According to DFT-HSE06, PuSi (Pnma) has a DOS within ~0.2 eV of E$_{F}$ of 0.340 states/eV per atom, a spin polarization around the Fermi energy of 18.78 % and a largest atomic spin magnetic moment of 4.997 Bohr magnetons.
According to r²SCAN+rVV10, Co$_{4}$GaSe$_{8}$(001) surface (F-43m) (5.0-Å-thick slab) has a DOS within ~0.2 eV of E$_{F}$ of 0.840 states/eV per atom.
At the DFT-r2SCAN level, the (110) surface of Y3ScIr4 (P4/mmm) (11.6 Å film) (remark: doubtful) shows a DOS within ~0.2 eV of E$_{F}$ of 0.805 states/eV per atom.
According to DFT-HSE06, Ni2CuAl2 (P3m1) has a DOS within ~0.2 eV of E$_{F}$ of 0.369 states/eV per atom.
According to DFT-HSE06, Pd$_{2}$AuCu$_{2}$ (C2/m) has a DOS within ~0.2 eV of E$_{F}$ of 0.224 states/eV per atom.
At the mBEEF level, Ru2PtCuAl2 (Cmmm) shows a DOS within ~0.2 eV of E$_{F}$ of 0.749 states/eV per atom.
According to r²SCAN+D4, a two-dimensional crystal of AuF$_{2}$ (Cmce) (2-layer) (remark: doubtful: the k-mesh, or the interpolation on it, may be too coarse) has a DOS within ~0.2 eV of E$_{F}$ of 0.355 states/eV per atom.
At the DFT-r2SCAN level, MgTaNi$_{2}$(110) surface (P4/mmm) (6.5-Å-thick slab) shows a DOS within ~0.2 eV of E$_{F}$ of 0.621 states/eV per atom.